| Compound | Space group | Case | Theory | Remark | Isotropic ²⁷Al hyperfine coupling a [MHz] | Axial ²⁷Al hyperfine coupling b (A∥ = a + 2b) [MHz] |
|---|---|---|---|---|---|---|
| wurtzite aluminum nitride | P63mc | vacancy–Hf complex (V_N–Hf_Al), charge 0, spin 1, about Cs symmetry, nucleus: Al with 4 N at 1.87 to 1.90 Å, 5.31 Å from the atom with the most spin, mean of 2 alike | HSE06 | the isotropic part lacks core polarization | 10.6 | 0.89 |
| α-alumina | R-3c | vacancy–Ga complex (V_Al–Ga_Al), charge -1, spin 1, about C1 symmetry, nucleus: Al with 6 O at 1.89 to 1.94 Å, part of the defect, 3.74 Å from the atom with the most spin | DD-PBE0 on HSE06 geometries | the isotropic part lacks core polarization | -0.30 | 0.29 |